Simulation summary

InGaAlPAs2 (Cm) by HSEsol (remark: doubtful: it includes the strain energy of another functional's geometry) -> mixing energy relative to Ga2AlPAs2 and In2AlPAs2 in the Cm structure 2.223 meV atom⁻¹